DFT results

rev-vdW-DF2 run on Ir (I4/mmm, #139), substitutional Sc dopant (Sc_Ir), 1 in 36 finished: density of electronic states g(E) within roughly 0.4 eV on either side of the Fermi level = 0.926 states/eV per atom
rVV10 run on Nb₂WReSe₈ (Pmm2, #25), substitutional Sb impurity at the Se site (Sb_Se) (site 3 of 4), 1 in 16 finished: energy of substitution = 0.8 eV
r2SCAN+D3(BJ) run on Hf₂STe₃ (Pm, #6) finished: density of electronic states g(E) within roughly 0.4 eV on either side of the Fermi level = 0.148 states/eV per atom
r2SCAN meta-GGA run on ZrNi₅Al₄ (P4/mmm, #123), neutral Ni vacancy (V_Ni) (site 3 of 3), 40-atom cell, from the pure elements finished: formation energy = 1.3 eV
DFT (PBEsol) run on Ba₂UMnS₂O₄ (I4/mmm, #139) (remark: doubtful: the cell and its end members may not have kept one structure) finished: alloy formation enthalpy from the Fm3̄m parent compounds Ba₂UMnO₆ and Ba₂UMnS₆ = 59.74 meV/atom
r2SCAN meta-GGA run on Ti4N (Pm-3m), neutral Ti vacancy (12-fold site), 35-atom cell, N-rich finished: formation energy = 1.3 eV
r2SCAN meta-GGA run on δ-Pd₂Al₃, substitutional Tl impurity at the Al site (Tl_Al) (11-fold site), 1 in 27 finished: a-axis length = 4.230 Å, c = 5.195 Å, mean distance between the dopant and its 11 nearest neighbours = 2.901 Å, volume change per atom = 1.251 %
MS-B86bl run on Rh6BSn4 (P63/mmc), Ga substituting for B, 1 in 4 (remark: doubtful: it includes the strain energy of another functional's geometry) finished: energy of substitution = 1.9 eV
r2SCAN+SOC run on Sr2LaCu9 (C2/m) finished: density of electronic states g(E) within roughly 0.4 eV on either side of the Fermi level = 0.505 states/eV per atom
r2SCAN meta-GGA run on Ba₂AuSe (Cmcm, #63) finished: atomic volume = 36 Å³ per atom
DFT (PBEsol) run on SmAgPb (P6₃mc, #186) finished: computed electronic band gap = 0.0 eV
MACE-MPA-0 (machine-learned potential) run on FeCo₅Pd₂ (P3m1, #156) finished: formation energy = 0.1 eV/atom